Simulation summary

## Ce4Li3O4S4(114) surface [I-42m]
r2SCAN results
remark: may be polar
surface energy γ: 0.75 J/m2

## In3CuP2Te2(110) surface [Fmm2]
r2SCAN results
surface energy γ: 0.78 J/m2

## Ni2As(10-11) surface [P-62m], without spin polarization
r2SCAN results
surface energy γ: 0.89 J/m2

## TiSi2O6(001) surface [C2]
r2SCAN+rVV10 results
surface energy γ: 0.82 J/m2

## Pd12GaBi3 [P4/mmm], (113) surface
r2SCAN results
surface energy γ: 1.06 J/m2

## cobalt monophosphide(210) surface [Pnma]
r2SCAN results
surface energy γ: 1.21 J/m2

## NbMoB [Cmcm], (150) surface
PBEsol results
surface energy γ: 3.29 J/m2

## InNi8Tl7Na8F48(10-10) surface [P312]
r2SCAN results
remark: may be polar
surface energy γ: 0.76 J/m2